Calculated properties

With r2SCAN+rVV10 with HSE06 band edges, we obtain for N on S's site in 3R-MoSeS in R3m (in the growth that favours it most) an E_form at the VBM (q = 0) of 1.75 eV and an E_form at the VBM (q = -1) of 1.83 eV.

Calculations on a (100)-oriented surface of Ru2SeS3 in P21 (SeS-terminated, with 2 Ru beneath, from the bulk band edges) with DFT (r2SCAN) yield an electron affinity (EA) of 4.60 eV.

Calculations on a (001)-oriented surface of AlPtLa in Pnma (La-terminated, with Pt beneath) with DFT (r2SCAN) yield a work function Φ of 2.75 eV.

With r2SCAN+rVV10 with HSE06 band edges, we obtain for Cr on the Pt site (Cr_Pt) in Pt3Rb2S4 in Fmmm (site 8e at 0.25 0.25 0) (remark: further charges may be stable) an unpaired-spin count for q = +1 of 3 and an unpaired-spin count for q = 0 of 4.

Calculations on an Ag vacancy (V_Ag) in HfAg3F7 in Cm (site 4b at 0.01 0.21 0.6, in the growth that favours it most) with r2SCAN with HSE06 band edges (remark: further charges may be stable) yield a formation energy (EF = Eg/2) of 0.05 eV.

With r2SCAN with HSE06 band edges, we obtain for zinc hexafluorostannate (ZnSnF6) in R-3 (remark: only lower bounds) a p-type doping limit above the VBM of 0.45 eV.

With DFT (r2SCAN), we obtain for the (100) surface of MgPt5Ge in P4/mmm (ending in half a plane of MgPt2 over Pt3Ge) a work function Φ of 4.79 eV.

Calculations on Cr on Sn's site in TiSnO4 in I41md with r2SCAN with HSE06 band edges yield an unpaired-spin count for q = +2 of 0.00, an unpaired-spin count for q = +1 of 1, an unpaired-spin count for q = 0 of 2 and an unpaired-spin count for q = -1 of 3.

With r2SCAN with HSE06 band edges, we obtain for F on the O site (F_O) in Y2Ba2O5 in C2/m (site 2a at 0 0 0) an ε(0/+) − Ev of 4.32 eV and an Ec − ε(0/+) of 0.03 eV.

With r2SCAN with HSE06 band edges, we obtain for Al on the Zn site (Al_Zn) in Zn2GeSiN4 in I-4 (site 2a at 0 0 0, in equilibrium with the phases into which the crystal would decompose) a formation energy (EF = Eg/2) of 0.05 eV.

Calculations on a random solid solution of IrAs0.75Sb2.25 in Im-3 with hybrid DFT (HSE06) yield a calculated E_gap of 0.51 eV.

With r2SCAN with HSE06 band edges, we obtain for Mg on Y's site in Y4N2S3 in Pnnm (site 4g at 0.21 0.44 0) (remark: further charges may be stable) an E_ZPL (electron capture, initial charge 0) of 1.37 eV, a relaxation energy E_rel (electron capture, initial charge 0) of 0.64 eV, an average phonon energy ⟨ħω⟩ for electron trapping at a defect of charge 0 of 45 meV, a Huang–Rhys factor (lower bound) for electron capture in the 0 charge state of 14.1, a configuration-coordinate crossing-point barrier for electron capture by the 0 charge state of 0.21 eV and an emission peak energy for radiative electron capture in charge state 0 of 0.73 eV.